Computed values

At the PBEsol level, P at the Σ3 (112)[1-10] symmetric tilt grain boundary (coherent twin) in bcc Mo (1.37 solute atoms per nm²) (remark: the same calculation in r2SCAN missed its lab check) shows a segregation energy from its most stable site in bulk Mo (negative if bound) (most stable site) of -0.39 eV.